Computed values

With r2SCAN, we obtain for a 3H-decorated Si vacancy near the HfO2/Si(001) interface (3.1 Å below the upper HfO2/Si(001) interface (interface 1), in the Si) (remark: one site in one model; includes a wider rearrangement of the stack; not checked against measurements) a binding energy (positive if bound) relative to 3 separate atoms of interstitial H 7.9 Å into the Si (Fermi level at the CBM of Si) of 6.10 eV.